Simulation summary

[RPBE//r2SCAN+rVV10] a-SiO2 at a surface coverage of 4.1 OH/nm², reaction O-H* + Ta(NMe2)5 → O-Ta(NMe2)4* + HNMe2 (first ligand exchange), 1.45 nm² cell (remark: r2SCAN+rVV10 missed its lab check on barriers; a barrierless path may exist; a lower path may exist; one patch of a glass that a learned potential made): forward barrier from the adsorbed state = 0.02 eV, transition-state energy relative to the separated reactants = 0.53 eV, reverse energy barrier from the product state before desorption = 0.22 eV, overall activation energy (maximum energy increase from any state to any later state, including desorption) = 0.53 eV